First-principles data

Within r²SCAN+rVV10, a W atom (in Cl4W; bonded to 4 Cl, and to 4 Al of the surface) of the adsorbed product of the step WCl5 → WCl4* + Cl* on bare (111)-oriented aluminum surface (coverage 0.91 per nm²) (remark: the product may have lower forms) is found to have a min. W-Cl bond distance of 2.37 angstrom, a longest W-Cl bond distance of 2.45 angstrom, a distance from W to the nearest surface Al atom of 2.59 angstrom, a longest W–Al bond length to the surface of 2.95 angstrom and a vertical distance above the highest heavy atom of the adsorbate-free surface of 2.1 angstrom.